[LDA] wurtzite Al0.67Sc0.33N co-doped with Zn on 8.33% of cation sites and O on 8.33% of anion sites, stress-free, Al28Sc16Zn4N44O4 SQS supercell, one configuration (remark: not checked against measurements): lattice constant a = 3.268 Å, cell parameter c = 4.857 Å
[PBEsol ΔSCF on r²SCAN geometries] bixbyite In2O3 (Ia-3), Ga on In's site next to interstitial O, charge 0, on the In site with 6 O at 2.13 to 2.23 Å, atom: In with 7 O at 2.15 to 2.27 Å, 2.3 Å from the defect (remark: such values missed their lab check, which had only other elements): ΔEB(In 3d) relative to the same site in the perfect lattice = 0.00 eV, In 3d core-level binding energy shift relative to the average over In sites in the perfect crystal = 0.02 eV
[scalar-relativistic MP2] isolated neutral Se–Cd diatomic system, CM-frame energies, classical scattering off the repulsive wall of the lowest electronic state found (remark: not checked against measurements): transport cross-section σtr at E = 100 eV = 4.54 Å², transport cross-section σtr at E = 300 eV = 2.96 Å²
[PBEsol ΔSCF on HSE06 geometries] a-Al2O3/a-InGaZnO4 stack, O atom (bonded to 1 Ga at 1.78 Å and 2 Zn at 1.95 to 1.96 Å; 4.0 Å from the defect's centre; 1.3 Å into the amorphous InGaZnO4 from the interface) at an O vacancy with added N (charge +2; spin moment 1 μB; 2.6 Å into the amorphous InGaZnO4 from the interface) in a stack (remark: atoms' shifts narrowly missed their lab check; one small model of the interface; the mean of any spin-split line; includes a wider rearrangement of the stack; atoms move off their sites): core-level shift (CLS) of O 1s from its mean binding energy inside the pristine (defect-free) amorphous InGaZnO4 = 0.71 eV
[RPBE//r²SCAN+rVV10] bare tetragonal SrTiO3(001), SrO-ended, etch step PF3(g) → F (on 3 Sr and 1 Ti) + PF2 (on 1 O and 2 Sr) (PF3 breaking its P-F bond), 1.21 nm² cell (remark: not checked against measurements; the path starts from an adduct; the saddle covers only a later part of the step; the saddle may be that of another motion): activation barrier relative to the initial state = -0.32 eV, transition-state energy relative to the separated reactants = -2.36 eV, overall energy barrier (largest energy rise from any state to any later state) = 0.00 eV
[r2SCAN] lutetium and tantalum co-doped o-HfO2 (Pbcn), dopant contents 3.12% Lu and 3.12% Ta of cation sites, stress-free, Hf30LuTaO64 SQS supercell, one configuration (remark: not checked against measurements): energy referenced to the polar Pca21 structure = 17.1 meV per formula unit
[rev-vdW-DF2] clean Si(001)-2×1, band of the wag of SiH2 bonded to Si (mixed with the wag of H bonded to two Si; one mode per cell) at the reacting site after the step Si2H6(g) → Si2H5* + H* (at the two atoms of one dimer (bare Si and bare Ge)), 2.4 nm² cell (remark: not checked against measurements; the product may have lower forms): infrared intensity per cell for polarization perpendicular to the surface = 23 km/mol
[transition-state theory on optB88-vdW//r²SCAN+rVV10] bare Ru(0001), reaction C6H13S* + H2 → HexSH + H* at a full inhibitor layer of hexanethiol (bound by HexSH → C6H13S* + ½ H2; 5.7 per nm²), 1.57 nm² cell, gas at 10 Pa (remark: r2SCAN+rVV10 missed its lab check on layers' densities and losses; a higher saddle may lie on the way; a lower path may exist; the loss may only thin the layer): log10 of the net turnover frequency in s⁻¹ at 150 °C, neglecting competing reactions = -18.6, log10 of the net turnover frequency in s⁻¹ at 250 °C, neglecting competing reactions = -13.3, log10 of the net turnover frequency in s⁻¹ at 350 °C, neglecting competing reactions = -9.7, log10 of the net turnover frequency in s⁻¹ at 450 °C, neglecting competing reactions = -7.2
[PBE0-D3(BJ)/SMD//B3LYP-D4] rupture of the Si–O linkage of Si(OH)3-OSi(OH)3 (a molecular model of SiO2) on attack by HF together with HCl in water, 3 additional explicit water molecules, 1 M preassociated etchant, associative pathway (remark: this method missed its lab check; in ωB97M-V/SMD it lies below a neighboring minimum, so is no barrier from that side): G(TS2) − G(separated reactants) for H transfer at 25 °C = 24.8 kJ/mol
[r2SCAN] W vacancy in a stack of monoclinic HfO2(010) between W(110) electrodes with 5.6 more O per nm², interface 1, first electrode layer from the oxide, 1 oxygen and 10 tungsten neighbours, N = 9.4×10¹³ cm⁻² (remark: one site in one model): shortest W–W interatomic distance across the vacancy = 2.61 Å
[PBEsol] wurtzite-type GaN with lanthanum substituted on 8.33% of the cation sites, (0001) film, biaxial strain ε = +3%, one quasi-random cation arrangement in a Ga44La4N48 cell (remark: the same calculation in HSE06 missed its lab check): calculated Eg (counting any defect levels) = 1.3 eV
[PW6B95-D3(BJ)//ωB97X-D3(BJ)] gas-phase insertion reaction of SiCl2 with MoOCl4 giving MoO(SiCl3)Cl3 (remark: the same calculation in ωB97M-V missed its lab check on transition metals' reaction enthalpies): ΔH_rxn at 298 K = -194.0 kJ/mol
[PBEsol] a single Mo adatom on Ta(110) with Bi in a quarter of its top layer (remark: not checked against measurements; the adatom is metastable, as it's lower once it enters or rearranges the surface; it may sink or react before it hops; the adatom is partly embedded, or the surface buckles under it; probably depends on the cell's size; the added element's arrangement is assumed): ΔE_hop, second easiest direction = 1.166 eV
[detailed balance with unit sticking on rev-vdW-DF2] CH2CO* on Ir(211) (remark: this method missed its lab check on binding energies): log10(k_des/s⁻¹) at 200 °C = -6.1, log10(k_des/s⁻¹) at 300 °C = -2.1, log10(k_des/s⁻¹) at 400 °C = 0.6
[transition-state theory on r²SCAN+rVV10] bare W(110), reaction Si2Cl6 → Si2Cl6* (between the inhibitors) at a full inhibitor layer of (dimethylamino)trimethylsilane (bound by SiMe3(NMe2) → SiC5H14N* + ½ H2; 2.0 per nm²), 1.48 nm² cell, gas at 10 Pa (remark: not checked against measurements; from a constrained structure, not a true saddle; the inhibitors move aside, over an unknown barrier; the top may be a constrained point on the way into the layer; with estimated vibrations): log₁₀ of the Arrhenius prefactor for the surface reaction starting from the adsorbed state, in s⁻¹, at 400 °C = 12.2, lg(k/s⁻¹) for the reaction starting from the adsorbed state, 400 °C = 2.8
[ωB97X-D3(BJ)] gaseous FeO⁻, quartet, anion of: iron monoxide: Fe–O distance = 1.642 Å
[transition-state theory on rev-vdW-DF2//r²SCAN+rVV10] a-SiO2 slab with 4.1 surface OH per nm², reaction O-H* + RuO4 → O-RuO3(OH)* at a full inhibitor layer of acetic acid (bound by AcOH + OH* → C2H3O2* + H2O; 3.4 per nm²), cell footprint 1.45 nm², gas pressure set to 10 Pa (remark: not checked against measurements; one patch of a glass that a learned potential made; the product can fall back, so it assumes a further step that takes 1 s; the slab has a lower form; with estimated vibrations): log10 of the net turnover frequency in s⁻¹ at 150 °C, neglecting competing reactions = -27.6, log10 of the net turnover frequency in s⁻¹ at 250 °C, neglecting competing reactions = -24.6, log10 of the net turnover frequency in s⁻¹ at 350 °C, neglecting competing reactions = -22.6
[r²SCAN-D4//PBE0-D3(BJ)] gas-phase reaction GaH2(vinyl) → GaH3 + C2H2 (remark: not checked against measurements): enthalpy of reaction at 298 K = 183.2 kJ/mol
[optB88-vdW//r²SCAN+rVV10] pristine Mo(110), reaction [C4H9S]* + TaCl5 → Cl* + [C4H9S]TaCl4* at a full inhibitor layer of butanethiol (bound by BuSH → C4H9S* + ½ H2; 5.9 per nm²), less one molecule per cell,, 1.54 nm² periodic slab model (remark: not checked against measurements; other bonds change too; the separated products may be too high): reaction energy from the separated reactants to the separated products = 1.50 eV
[LAK on r²SCAN geometries] amorphous In-Ga-Zn oxide (In:Ga:Zn = 1:2:1), O atom (bonded to 2 Ga and 1 Zn; 3.06 Å from the defect) at an O vacancy (charge +2; the missing O was bonded to 2 In and 1 Ga; nearest metals In at 2.4 Å, Ga at 2.6 Å, Ga at 2.8 Å, In at 3.0 Å and Ga at 3.2 Å) (remark: such values missed their lab check; a learned potential made the glass): ¹⁷O quadrupolar coupling constant C_Q = 5.00 MHz
[rev-vdW-DF2//r²SCAN+rVV10] H-covered GaN(0001), strained by −3.0% in its plane, reaction H* + H* → H2(g) (recombinative desorption) at two neighbouring top atoms (Ga-H and Ga-H), H on three top atoms in four, 0.99 nm² cell (remark: r2SCAN+rVV10 missed its lab check on barriers): forward activation energy = 2.48 eV, Ea,rev (from adsorbed products) = 0.38 eV
[RPBE on rescaled rev-vdW-DF2 geometries] Al3Ti(110) slab with one W atom substituted at the Ti site 4.0 Å below its Al-terminated surface (remark: the same calculation in rev-vdW-DF2 missed its lab check on pure metals): substitution energy of W for Ti relative to bulk W and bulk Ti = 0.68 eV
[HSE06 on r²SCAN geometries] am-Ga2O3, O atom (bonded to 3 Ga; 3.09 Å from the defect) at interstitial H (charge +1; as a hydroxyl; nearest metals Ga at 2.4 Å, Ga at 2.5 Å, Ga at 2.8 Å, Ga at 3.3 Å and Ga at 3.3 Å) (remark: such values missed their lab check; a learned potential made the glass; includes a lasting rearrangement of the glass): ¹⁷O quadrupolar coupling constant C_Q = 5.47 MHz
[HSE06 on r²SCAN geometries] amorphous InGaZnO_x (In/Ga/Zn molar ratio 2/1/1), In atom (bonded to 6 O; 3.69 Å from the defect) at interstitial H (charge -1; as H on metal; nearest metals Ga at 1.6 Å, In at 2.1 Å, Ga at 2.9 Å, Ga at 3.3 Å and Ga at 3.7 Å) (remark: such values missed their lab check, which had only other elements; a learned potential made the glass; usually not the lowest form at this charge; includes a lasting rearrangement of the glass; the sign means little, as η is near 1): ¹¹⁵In nuclear quadrupole coupling constant (C_Q) = 79 MHz
[B2GP-PLYP-D3(BJ)//ωB97X-D3(BJ)] gas-phase ion-pair formation e⁻ + GeMe2(OMe) → GeMe(OMe)⁺ + CH3⁻ + e⁻ (remark: not checked against measurements): thermodynamic threshold energy at 0 K = 9.72 eV
[RPBE on rescaled r²SCAN geometries] one additional H atom incorporated in an amorphous Ru50Ta50 matrix, in one cell, at the highest saddle of the easiest endless path, with nearby atoms Ru 1.74, Ta 1.88, Ta 1.90 Å away, without zero-point energy (remark: the same calculation in r2SCAN missed its lab check on diffusion barriers; for H in metallic glasses such barriers are mostly above the measured ones; a learned potential made the glass): per-atom activation energy of the permeation coefficient with H2 gas as the reference state = 0.27 eV, diffusivity activation energy (Ea) = 0.54 eV
[LAK on r²SCAN geometries] amorphous InGaO_x (In/Ga = 1/2), O atom (bonded to 1 In and 2 Ga; 3.88 Å from the defect) at an O vacancy (charge +2; the missing O was bonded to 2 In and 1 Ga; nearest metals Ga at 2.1 Å, In at 2.4 Å, In at 2.7 Å, Ga at 3.0 Å and Ga at 3.4 Å) (remark: such values missed their lab check; a learned potential made the glass): ¹⁷O quadrupolar coupling constant C_Q = -5.47 MHz
[RPBE on rescaled r²SCAN geometries] Al1 Mo3 (Pm-3n, No. 223) (remark: not checked against measurements): bulk ballistic conductance per unit area along [10-1] at 300 K = 0.489 ×10¹⁵ S/m²
[rev-vdW-DF2] stack of α-In2Se3-type In2S3 (fourfold side up), α-In2Se3-type In2S3 (fourfold side up) and α-In2Se3-type In2S3 (fourfold side down) (bottom to top) in AcBbA BaCcB CaAbC stacking, stacking written from the bottom layer up, anion sites capitalized (remark: not checked against measurements; rough, as the gap is nearly or fully closed): interlayer binding energy per unit area per interface = 16.03 meV/Å², potential step ΔV (upper minus lower vacuum) = 1013.9 mV, OOP 2D polarization (positive when pointing up) = 8.977 pC/m
[PBEsol ΔSCF on r²SCAN+rVV10 geometries] bare RuAl (110) substrate, surface Ru atom (bonded to 6 Al and 4 Ru, and to Cl of the adsorbate; level with the adsorbate-free surface's top heavy atom; one of 2 alike) beside reacted MoCl5 (split into Cl4Mo (on Al and Ru) and Cl (on Al and Ru)), coverage 1.00 × 10¹⁴ cm⁻² (remark: its lab check passed, but had no case like this; its calibration, in a metal, may not carry over; other products may be lower): BE(Ru 3d5/2) relative to the Fermi edge with single-line experimental calibration = 278.64 eV
[r²SCAN+rVV10] GaMe3 adsorbed on fluorinated rutile SnO2(110), with 4.7 terminal F and 4.7 bridging F per nm², coverage 0.78 per nm², reacted: split into GaCH3 (on F and O) and C2H6 (unbound), 2 Ga-C bonds opened and 1 C-C bond formed (remark: not checked against measurements; electrons probably enter the slab's conduction band, so it's sensitive to the cell and method; depends on the slab's thickness; other products may be lower): adsorption energy of the reacted state relative to the gas-phase molecule (negative if exothermic) = -2.57 eV
[PBE0-D3(BJ)] gaseous ZrCl3(NiPr2): electric dipole moment = 4.34 D, E_HOMO = -7.25 eV, calculated frontier orbital energy gap = 5.40 eV, E_ZPE = 520.9 kJ/mol, standard molar entropy at 298 K = 535 J/(mol K), harmonic frequency of the strongest IR band = 402 cm⁻¹